First-principles data

According to r²SCAN+U+rVV10, RuNiCsCl6 (#149) has a VB1–VB2 splitting in the spin channel of the VBM of 0.00 eV.
At the r²SCAN+U level, NiY2GeO6 (#14) shows a VB1–VB2 splitting in the spin channel of the VBM of 0.01 eV.
According to r²SCAN, PuPbTl2F8 (#47) has a VB1–VB2 splitting in the spin channel of the VBM of 0.01 eV.
According to r²SCAN+U, Cs2RbV3F12 (P-1) has a VB1–VB2 splitting in the spin channel of the VBM of 0.04 eV.
According to r²SCAN, Rb2PrGdO4 (P-3m1) has a VB1–VB2 splitting in the spin channel of the VBM of 0.01 eV.
At the r²SCAN+U level, iron(III) metaphosphate (#9) shows a VB1–VB2 splitting in the spin channel of the VBM of 0.01 eV.
According to r²SCAN, YGd3O6 (#36) has a VB1–VB2 splitting in the spin channel of the VBM of 0.04 eV.
At the r²SCAN+U+rVV10 level, MnK2GeCl6 (#2) shows a VB1–VB2 splitting in the spin channel of the VBM of 0.36 eV.
According to r²SCAN+U, NiFeP2O8 (#11) has a VB1–VB2 splitting in the spin channel of the VBM of 0.00 eV.
At the r²SCAN+rVV10 level, PaRb2Br4Cl2 (#12) shows a VB1–VB2 splitting in the spin channel of the VBM of 2.47 eV and an absolute energy difference between the majority- and minority-spin VBMs of 2.49 eV.
At the r²SCAN+U level, GdFeTeO6 (P-31c) shows a VB1–VB2 splitting in the spin channel of the VBM of 0.00 eV.
According to r²SCAN+U, MoScMg2O6 (#1) has a VB1–VB2 splitting in the spin channel of the VBM of 1.65 eV.